- Cs2Cd2BrCl5 [Cm, monoclinic]: DFT (PBEsol) (remark: without LO-TO splitting) highest optical phonon frequency at Γ 232 cm-1
- BaZnO2 [P3121, trigonal], under uniaxial strain of -3% in the [1-100] direction: PET-MAD-S 1.6 (machine-learned potential) (remark: without LO-TO splitting) highest optical phonon frequency at Γ 654 cm-1
- Y2In2S [R-3m]: DFT (PBEsol) (remark: without LO-TO splitting) highest optical phonon frequency at Γ 329 cm-1
- PbCdSSe [R3m, rhombohedral]: r2SCAN meta-GGA (remark: without LO-TO splitting) highest optical phonon frequency at Γ 207 cm-1
- GeTe3 [P4/mmm, tetragonal]: DFT (PBEsol) (remark: without LO-TO splitting) highest optical phonon frequency at Γ 169 cm-1
- CsLi2SbBr6 [R-3, rhombohedral]: DFT (PBEsol) (remark: without LO-TO splitting) highest optical phonon frequency at Γ 267 cm-1
- Zn3Zr2TiN6 [C2/m, monoclinic]: DFT (PBEsol) (remark: without LO-TO splitting) highest optical phonon frequency at Γ 676 cm-1
- ZrMoN2 [P-6m2, hexagonal]: PET-OMAD-S (machine-learned potential) (remark: without LO-TO splitting) highest optical phonon frequency at Γ 592 cm-1
- BaZrN2 [P4/nmm], at 12 GPa: r2SCAN meta-GGA (remark: without LO-TO splitting) highest optical phonon frequency at Γ 767 cm-1
- PdCuZn2 [P4/mmm, tetragonal]: DFT (PBEsol) (remark: without LO-TO splitting) highest optical phonon frequency at Γ 204 cm-1
- In6PSb5 [C222, orthorhombic], applied [100]–[010] shear of +6.75%: PET-MAD-S 1.6+D3(BJ) (machine-learned potential) (remark: without LO-TO splitting) highest optical phonon frequency at Γ 294 cm-1
- AgInSeTe [R3m, rhombohedral]: DFT (PBEsol) (remark: without LO-TO splitting) highest optical phonon frequency at Γ 228 cm-1
- Hf6Ga2C [P4/mmm, tetragonal]: r2SCAN meta-GGA (remark: without LO-TO splitting) highest optical phonon frequency at Γ 618 cm-1
- MgZn4O5 [I4/m]: r2SCAN meta-GGA (remark: without LO-TO splitting) highest optical phonon frequency at Γ 486 cm-1
- CaRuSi2 [P4/mmm, tetragonal]: HSE12+SOC (remark: without LO-TO splitting) highest optical phonon frequency at Γ 418 cm-1
- MgCu2Ga [P4/mmm, tetragonal]: DFT-LDA (remark: without LO-TO splitting) highest optical phonon frequency at Γ 309 cm-1
- Ca2LaTaSe6 [R-3, rhombohedral]: DFT (PBEsol) (remark: without LO-TO splitting) highest optical phonon frequency at Γ 236 cm-1
- La2Ni3Ge [P-6m2, hexagonal], (0001)-plane biaxial strain: +0.5%: MACE-MPA-0 (machine-learned potential) (remark: without LO-TO splitting) highest optical phonon frequency at Γ 206 cm-1
- CuVO3 [Cmcm, orthorhombic]: r2SCAN meta-GGA (remark: without LO-TO splitting) highest optical phonon frequency at Γ 990 cm-1
- Ba2AuSb [Amm2, orthorhombic]: PET-OMat-S (machine-learned potential) (remark: without LO-TO splitting) highest optical phonon frequency at Γ 101 cm-1
- Sr2PbO4 [I4/mmm, tetragonal]: MACE-MPA-0 (machine-learned potential) (remark: without LO-TO splitting) highest optical phonon frequency at Γ 602 cm-1
- Al3P2As [P-4m2, tetragonal]: PET-OMat-S+D3(BJ) (machine-learned potential) (remark: without LO-TO splitting) highest optical phonon frequency at Γ 476 cm-1
- ZrZnGa2 [P4/mmm, tetragonal], at p = 1.5 GPa: PET-MAD-S 1.6 (machine-learned potential) (remark: without LO-TO splitting) highest optical phonon frequency at Γ 236 cm-1
- SnBiSe3 [R-3, rhombohedral]: BEEF-vdW (remark: without LO-TO splitting) highest optical phonon frequency at Γ 224 cm-1